formula, space group, system, functional, result
1T-titanium(IV) selenide, -, "two-dimensional (2D) nanosheet, 1 ML", rSCAN, density of states within about 0.2 eV of the Fermi level 0.277 states/eV per atom
ordered AlSe0.5S0.5, #160, "Ge on the Al site (next to 1 Al and 3 Se), substituted fraction x = 1/14", PBE+D3(BJ), substitution energy 1.68 eV